{"formula": "Sr2ZrPbO6", "sg": "P4/mmm", "xc": "SevenNet-l3i5 (machine-learned potential)", "remark": "without LO-TO splitting", "top optical phonon [cm-1]": 692}
{"formula": "HfTiTaN3", "sg": "P-3m1", "xc": "CHGNet 0.3.0 (machine-learned potential)", "volume [Å³/atom]": 10.7}
{"formula": "ordered Sn1.5Ge0.5SiN4", "sg": "Pm", "case": "(100) in-plane biaxial strain of -1%", "xc": "MACE-MPA-0 (machine-learned potential)", "volume [Å³/atom]": 13.6}
{"formula": "NbSTe", "sg": "P-6m2", "xc": "PBE+D3(BJ)", "density of states at the Fermi level [states/eV per atom]": 1.386}
{"formula": "Li3NbS4", "sg": "P-43m", "case": "+1.5% biaxial strain in the (001) plane", "xc": "optB88-vdW", "remark": "doubtful", "hole mass (harmonic mean over directions) [m_e]": 2.045}
{"formula": "δ-MoN", "sg": "P63mc", "case": "-4.5% uniaxial strain along [0001]", "xc": "DFT (PBEsol)", "lattice constant a [Å]": 5.776, "lattice constant c [Å]": 5.374, "density [g/cm³]": 9.406, "mean distance to the nearest neighbour [Å]": 2.114, "shortest distance from N to its first shell of neighbours [Å]": 2.104, "longest distance from N to its first shell of neighbours [Å]": 2.174, "experimental value": "unstrained MoN (hexagonal, P63mc): a = 5.725, c = 5.608 Å (superstructure cell with doubled axes); unstrained MoN (phase not stated): density 9180 kg/m³"}
{"formula": "Na3AlP2", "sg": "C2/c", "case": "(001) in-plane biaxial strain of -4.5%", "xc": "r2SCAN meta-GGA", "longest distance from Al to its first shell of neighbours [Å]": 2.394, "strain normal to the (001) plane [%]": 3.389}
{"formula": "Rb2Hf2O5", "sg": "P4/mmm", "xc": "DFT-LDA", "energy of formation [eV/atom]": -3.26}
{"formula": "ScInSi2O7", "sg": "C2", "case": "-2% biaxial strain in the (010) plane", "xc": "DFT (PBEsol)", "hole mass (harmonic mean over directions) [m_e]": 2.220, "energy relative to the unstrained cell [meV/atom]": 7.717, "mean in-plane stress, positive in tension [GPa]": -4.999}
{"formula": "Al2Cu", "sg": "I4/mmm", "case": "+2% uniaxial strain along [100]", "xc": "r2SCAN+D3(BJ)", "density of states within about 0.2 eV of the Fermi level [states/eV per atom]": 0.357}
{"formula": "GePbCSn", "sg": "P3m1", "xc": "DFT (PBE)", "density of states within about 0.2 eV of the Fermi level [states/eV per atom]": 0.510, "mean Fermi velocity [10⁵ m/s]": 6.598}
{"formula": "AgSrLaTeO6", "sg": "F-43m", "xc": "MACE-MPA-0 (machine-learned potential)", "lowest optical phonon at the zone centre (negative if imaginary) [cm⁻¹]": -243.2}